DFT results

Ni3Fe [I4/mmm, no. 139], isolated S solute atom by r²SCAN (remark: it replaces Ni) → heat of solution at saturation 1.57 eV, change of volume 2.3 Å³ per solute atom
MgVO3 [Cmcm], (010) surface, ending in O over MgV by r²SCAN+U → moment within spheres of topmost atoms (V) 0.69 μB
Cu2Sb-type Mn2Sb, Va_Sb⁰, Sb-rich by r²SCAN (remark: ends as Mn on Sb's site beside a vacancy of Mn) → formation energy 2.3 eV
CeHCl2 [P63/mmc, no. 194] by r²SCAN+rVV10 → energy above hull 0.0 meV/atom, cohesive energy 4.40 eV/atom, density 4.02 g/cm³
K2Na(CO3)(HCO3)·2H2O [Pnma, no. 62], (001)-oriented surface, H-terminated, with 2 O beneath, from the bulk band edges by r²SCAN+rVV10 → electron affinity 1.4 eV
chalcopyrite InGaP2 [I-42d], P vacancy, in the growth that favours it most by r²SCAN with HSE06 band edges → formation energy with Fermi level at valence band top (charge -3) 7.61 eV
NdKS2 [R-3m, no. 166], Va_Nd by r²SCAN+rVV10 with HSE06 band edges (remark: further charges may be stable) → zero phonon line (electron capture at charge -2) 1.57 eV, relaxation energy (electron capture at charge -2) 0.61 eV, mean phonon energy (electron capture at charge -2) 23 meV, lower bound on the Huang Rhys factor (electron capture at charge -2) 26.8, classical barrier to nonradiative capture (electron capture at charge -2) 0.37 eV, emission peak if radiative (electron capture at charge -2) 0.96 eV
BaSn2O2(OH)2 [P21/m], (100) surface, ending in O over H by r²SCAN+rVV10 → tensile surface stress averaged over directions 0.0 N/m
Nb3Ta4 [R-3m, no. 166], (10-11)-oriented surface, Nb-terminated, with Ta beneath by r²SCAN → work function 3.9 eV
cubic In2O3, (Zn_In + Va_O) complex by HSE → binding energy (positive if they attract) (Fermi level at mid-gap) 1.36 eV, binding energy (positive if they attract) (Fermi level at the conduction band's bottom) 1.28 eV, binding energy (positive if they attract) (between neutral defects) 3.07 eV
Ta2O11Se2 [R-3m, no. 166], (0001)-oriented surface, O-terminated, with Se beneath by r²SCAN+rVV10 → outer atoms move out from slab middle (O) 0.01 Å
IrO3 [R-3c, no. 167] by r²SCAN → states at Fermi level with spin-orbit coupling 0.36 per eV per atom, cohesive energy with spin-orbit coupling 4.36 eV/atom
VMg2N3 [C2/c, no. 15], (110)-oriented surface, Mg-terminated, with N and Mg beneath by r²SCAN → tensile surface stress averaged over directions -1.5 N/m
tau-AlMn, isolated Mg solute atom by r²SCAN (remark: it replaces Mn) → heat of solution at saturation 0.54 eV, change of volume 7.6 Å³ per solute atom
Al2Mg9Sr [I41/amd, no. 141], (110)-oriented surface, terminated by 2 Mg, with 2 Mg and 2 Al beneath by r²SCAN → work function 3.4 eV
MgAl2O4 spinel [Fd-3m], Be on Al's site by HSE → zero phonon line (electron capture at charge 0) 5.75 eV, relaxation energy (electron capture at charge 0) 1.39 eV, mean phonon energy (electron capture at charge 0) 77 meV, lower bound on the Huang Rhys factor (electron capture at charge 0) 18.0, classical barrier to nonradiative capture (electron capture at charge 0) 3.42 eV, emission peak if radiative (electron capture at charge 0) 4.36 eV
CoBaP2O7 [P-1, no. 2] by r²SCAN+U → nearest neighbours (P–O) 1.49 Å, nearest neighbours (Co–O) 2.01 Å, nearest neighbours (Ba–O) 2.70 Å
CoMn2Ge [Imm2, no. 44], (001)-oriented surface, MnCo-terminated, with MnGe beneath by r²SCAN → work function 4.5 eV
Ga2GeSe [I-42d, no. 122], Va_Se, growth conditions most conducive to defect formation by r²SCAN with HSE06 band edges (remark: further charges may be stable) → formation energy with Fermi level in mid gap 2.00 eV
brownmillerite GaFeCa2O5, (010)-oriented surface, terminated by half a plane of O, with Fe beneath, from the bulk band edges by r²SCAN+U → electron affinity 3.3 eV
Sb3TeI4Cl3 [P3m1] by r²SCAN+rVV10 → volume 37 Å³ per atom
ScF3 [Pm-3m, no. 221], F_i by r²SCAN with HSE06 band edges → unpaired electrons (charge +1) 0.00, unpaired electrons (charge 0) 1, unpaired electrons (charge -1) 0.00
tetragonal perovskite RuSrO3 [I4/mcm, no. 140], (110)-oriented surface, Sr2O2-terminated, with O beneath by r²SCAN → work function 2.2 eV [expt.: RuSrO3 (Pnma): work function = 5.3 eV (approximate value)]
MoN [P63/mmc, no. 194], isolated Mn solute atom by r²SCAN (remark: it replaces Mo; with a chemical potential of 0.0 eV for the replaced atom) → heat of solution from its element -0.27 eV
β-Si3N4 [P63/m, no. 176], (Si_N + Si_N) complex by HSE (remark: Si_N–Si_N(-4) may not be converged; some electrons of Si_N–Si_N(-4) may be the host's own) → net spin moment (charge -4) 0 μB
Ca2HfZrO6 [P21/c], Nb on Zr's site by HSE → transition level above valence band (+1/0) 4.28 eV, transition level below conduction band (+1/0) 1.58 eV, transition level above valence band (0/-1) 4.85 eV, transition level below conduction band (0/-1) 1.00 eV, transition level above valence band (-1/-2) 5.65 eV, transition level below conduction band (-1/-2) 0.21 eV
ilmenite-type MgSnO3 [R-3], O vacancy by r²SCAN with HSE06 band edges (remark: further charges may be stable) → emission width at 300 K (hole capture at charge +1) 0.63 eV
stibnite-type BiSbSe3, Se_Sb by DD-RSH-CAM → transition level above valence band (+1/0) 0.74 eV, transition level below conduction band (+1/0) 0.54 eV, transition level above valence band (0/-1) 0.94 eV, transition level below conduction band (0/-1) 0.34 eV
PtMg2Ca [Pnma, no. 62], (010)-oriented surface, Mg-terminated, with CaPt beneath by r²SCAN → surface energy 0.9 J/m²
TaGa3 [I4/mmm], (001) surface, ending in TaGa over 2 Ga and, on the other side, ending in 2 Ga over TaGa by r²SCAN → mean surface energy 1.36 J/m², mean tensile surface stress averaged over directions 3.9 N/m
K3Na2SnP3 [Cmce], Ba on K's site, site 8f at 0 0.24 0.18, in the growth that favours it most by r²SCAN+rVV10 with HSE06 band edges (remark: further charges may be stable) → formation energy with Fermi level in mid gap 0.10 eV
AlN, (Li_Al + Y_Al) complex by PBE0 (remark: the host may rearrange around Li_Al–Y_Al(+2); the host may rearrange around Li_Al–Y_Al(+1)) → transition level above valence band (+2/+1) 0.43 eV